Simulation summary

AM05 run on calcium palladium nickel arsenide Ca2PdNi3As4 (space group P-4m2), In_Pd, 1 out of 4 (remark: doubtful: it includes the strain energy of another functional's geometry) finished: substitution energy = 1.19 eV
DFT (r2SCAN) run on intermetallic MnRuNiAl (space group F-43m), Fe_Ru, 1 out of 8 finished: substitution energy = 0.88 eV
DFT (r2SCAN) run on niobium boride Nb3B2 (space group P4/mbm), Al_Nb (6-fold site), 1 out of 18 finished: substitution energy = 2.43 eV
hybrid DFT (HSE06) run on gadolinium iridium silicide GdIr2Si2 (space group I4/mmm), Zn_Si, 1 out of 10 (remark: not the ground state) finished: substitution energy = 1.50 eV